We ran HSE06 on r²SCAN+rVV10 geometries on zincblende AlN with 41.7% Lu cation substitution (cell and ions relaxed to zero stress, single Al₂₈Lu₂₀N₄₈ SQS cell) (remark: this method missed its lab check) and found that its computed bandgap energy (counting any defect levels) is 3.71 eV. We ran HSE06 on r²SCAN+rVV10 geometries on tetragonal (P42/nmc) ZrO₂ co-doped with 6.25 at.% Y and 6.25 at.% Nb (cation basis) (epitaxial constraint: polar phase (001), biaxial strain -2%, orientation of lowest energy for this phase, 1 SQS, Zr₂₈Y₂Nb₂O₆₄) (remark: not checked against measurements) and found that its computed bandgap energy (counting any defect levels) is 4.82 eV.